DFT results

When Fe on Si's site at the Si core of the basal 90° Shockley partial in SiC in P63mc (4H polytype, Burgers vector 1/3⟨1-100⟩, line along ⟨11-20⟩, glide plane (0001), core structure: glide set, with the double-period reconstruction, one defect per 12.3 Å of line) is calculated with DFT (r2SCAN), the distance from Fe to its nearest atom (at the core, charge 0) is 1.91 Å, the Löwdin charge of Fe (at the core, charge 0) is 1.15 e, the Hirshfeld moment of Fe (at the core, charge 0) is 3.20 μB, the distance of its best site from the core's centre (charge 0) is 0.6 Å and the excess Voronoi volume of its best site in the clean core (charge 0) is 11.0 %.